DFT results

At the transition-state theory on optB88-vdW//r²SCAN+rVV10 (no better than guessing on published processes) level, the initial uptake of (cyclopentadienyl)tris(dimethylamido)hafnium after the inhibitor methanesulfonic acid (100 Pa; a full layer wherever it stays) on bare Cu(111) versus amorphous HfO2 with 6.7 OH per nm² (precursor at 10 Pa) (remark: r2SCAN+rVV10 missed its lab check on sticking probabilities; first steps on ideal surfaces, not a film's selectivity; one patch of a glass that a learned potential made; this approach missed its lab check on selectivity; uptake on Cu(111) is rough; uptake on HfO2 is rough) shows a log10 of the uptake selectivity for Cu(111) over HfO2 (ratio of rates) at 150 °C of 6.3 and a log10 of the uptake selectivity for Cu(111) over HfO2 (ratio of rates) at 250 °C of 6.0.